Computed values

CrRu2Zn (P4/mmm), (110) surface plane, film 6.1 angstroms in thickness; PBEsol; mean density of states in a window of roughly ±0.2 eV centred on EF 1.021 states/eV per atom
RuRh5Al6 (Immm), (001) surface, 6.3 Å film; r2SCAN+D3(BJ)-ATM (remark: doubtful); mean density of states in a window of roughly ±0.2 eV centred on EF 0.393 states/eV per atom
InMgPt, slab model of the (110) surface, around 11 angstroms thick, outermost indium swapped out for lead; PBEsol; mean density of states in a window of roughly ±0.2 eV centred on EF 0.486 states/eV per atom
As (P-3m1); r2SCAN+D4; mean density of states in a window of roughly ±0.2 eV centred on EF 0.103 states/eV per atom